{"compound": "4-atom Ag cluster on the bare, p(2×2)-reconstructed Si(100) surface with buckled dimers", "system": "most stable configuration found, no reaction with the surface", "method": "r²SCAN+rVV10", "remark": "this method missed its lab check", "formation energy per atom relative to the bulk metal [eV]": 0.27, "Eb/n relative to isolated gas-phase atoms (positive = bound) [eV]": 2.90, "reaction energy for dissociation into adsorbed fragments of 2 and 2 atoms [eV]": 0.09}
{"compound": "Pd_3 cluster on the clean Ti-terminated TiN(111) surface", "system": "most stable configuration found, no reaction with the surface", "method": "RPBE", "remark": "the same calculation in r2SCAN+rVV10 missed its lab check; the slab's magnetism may be an artefact; this method wrongly makes the bulk metal magnetic", "formation energy per atom relative to the bulk metal [eV]": -0.97}
{"compound": "Ni6 cluster on freestanding monolayer MoS2 with one in 16 top S atoms missing", "system": "most stable configuration found, no reaction with the surface", "method": "DFT-PBEsol", "remark": "the same calculation in r2SCAN+rVV10 missed its lab check; the flat form isn't level", "formation energy per atom relative to the bulk metal [eV]": 1.02, "Eb/n relative to isolated gas-phase atoms (positive = bound) [eV]": 4.44}
{"compound": "Rh6 supported on trimethylsilylated α-cristobalite SiO2(101) with OSiMe3 and OH surface densities of 2.4 and 2.4 nm⁻², respectively", "system": "most stable configuration found, no reaction with the surface", "method": "rev-vdW-DF2", "remark": "the same calculation in r2SCAN+rVV10 missed its lab check; may include a change of the surface itself; an atom lies within the surface", "formation energy per atom relative to the bulk metal [eV]": 2.56, "Eb/n relative to isolated gas-phase atoms (positive = bound) [eV]": 3.55}